Calculated properties

3C-SiC, Al(Si)-B(C), 3C polytype, charge -1, spin 1/2, about C3v symmetry, nucleus: Si with 4 C at 1.87 to 1.89 Å, 4.66 Å from the atom with the most spin, mean of 3 alike by DD-PBE0 on HSE06 geometries (remark: the isotropic part lacks core polarization) => Si-29 contact hyperfine constant -5.01 MHz, ²⁹Si anisotropic hyperfine parameter b (with A∥ = a + 2b) -1.18 MHz